Simulation summary

BaNiLiGa (space group R3m) / M11-L / electronic density of states near the Fermi level (within about 0.2 eV): 0.879 states/eV per atom / mean magnitude of the group velocity on the Fermi surface: 2.537 10⁵ m/s